Calculated properties

HSE predicts that In3ScSi4O14 (space group R-3m, #166) (remark: doubtful: it includes the strain energy of another functional's geometry) has an E_mix (ref. In2Si2O7 and Sc2Si2O7, both Fd-3m) of 6.24 meV/atom.

r²SCAN gives InScSi2O7 (space group Imma, #74) (remark: doubtful: the cell and its end members may not have kept one structure) an E_mix (ref. In2Si2O7 and Sc2Si2O7, both Fd-3m) of 10.57 meV/atom.